{"formula": "aluminium nitride", "case": "silicon dopant on an aluminum site paired with a zinc dopant on an aluminum site, charge +1, spin 1/2, about C1 symmetry, nucleus: Al with 4 N at 1.87 to 1.91 Å, 1.91 Å from the atom with the most spin", "xc": "HSE06", "²⁷Al quadrupolar coupling constant [MHz]": 5.13, "quadrupole asymmetry parameter": 0.51, "∫(ρ↑ − ρ↓) dV over the atom's Voronoi cell [electrons]": -0.003, "local s-channel spin population (PAW-sphere projection) [electrons]": -0.003, "p-orbital spin population in the atom's PAW sphere [electrons]": -0.004, "N_d↑ − N_d↓ in the atom's PAW sphere [electrons]": 0.003}